Simulation summary

compound & symmetry & case & theory & remark & work function [eV] \\
\hline
GaSnBi & I4mm & (110) surface, 12.2 Å film & WC & - & 3.99 \\
HfTi2Ga2(100) slab & P4/mbm & film thickness 3.6 Å & SG4 & - & 4.02 \\
SrAu2Zn2 & P4/nmm & (100) surface, 9.0 Å film & DFT (r2SCAN) & - & 3.56 \\
NiCuTe(110) slab & F-43m & film thickness 10.2 Å & OFR2 & - & 4.72 \\
MnRhCoGa & F-43m & (110) surface, 6.2 Å film & hybrid DFT (HSE06) & doubtful & 4.45 \\
Sr2Pb(110) slab & Pnma & film thickness 9.1 Å & rev-vdW-DF2 & doubtful & 2.88 \\
Zn2In3 & - & (100) film, about 11 Å thick, with Ga for the outermost In & hybrid DFT (HSE06) & - & 4.25 \\
MgZr(100) slab & P4/nmm & film thickness 9.2 Å & DFT-PBEsol & - & 3.50 \\